First-principles data

1. monoclinic ZrO2 (P21/c), N on O's site next to Si on Zr's site, in its lowest form at each charge: r2SCAN (remark: not checked against measurements) lowest diagonal component of the elastic dipole tensor in its principal axes, for charge state +3 and a Fermi level at the valence band edge (positive if it swells the crystal) -8.1 eV, intermediate principal component of the defect elastic dipole in charge state +3, Fermi energy at the valence-band maximum, positive for a defect that expands the host -0.8 eV, maximum principal elastic dipole, charge +3, E_F − E_VBM = 0 (positive for expansion) 0.8 eV
2. H interstitial in 3:2:1 (In:Ga:Zn) amorphous In-Ga-Zn oxide, averaged over samples, E_F at the CBM, relative to ½H2: r2SCAN (remark: a learned potential made the glass; the activation energy is too high, to judge by measurements) E_form,min + E_mig (long-range), charge +1 -0.07 eV
3. InP (F-43m), ordered alloy with B on 1 of 8 In sites, neutral In7BP8 cell of symmetry F-43m, in shear on (111) along [11-2], other stresses relaxed: r2SCAN stored elastic energy under 1.4% shear deformation 0.4 meV atom⁻¹, stored elastic energy under 3.5% shear deformation 2.6 meV atom⁻¹, stored elastic energy under 7% shear deformation 10.0 meV atom⁻¹, stored elastic energy under 10.5% shear deformation 21.5 meV atom⁻¹, stored elastic energy under 14% shear deformation 36.5 meV atom⁻¹, stored elastic energy under 17.5% shear deformation 54.4 meV atom⁻¹
4. β-Si3N4(10-10) (NH2: 4.5 nm⁻², NH: 4.5 nm⁻²), band of the antisymmetric C-H stretch of CH3 bonded to N (the highest in wavenumber of 3 such; 5 modes per cell) at the reacting site after the step N-H* + Hf(NMe2)4 → N-Hf(NMe2)3* + HNMe2, cell area 1.3 nm²: rev-vdW-DF2 (remark: such values missed their lab check in r2SCAN+rVV10; the product may have lower forms) intensity-weighted centroid of the harmonic frequencies 2973 1/cm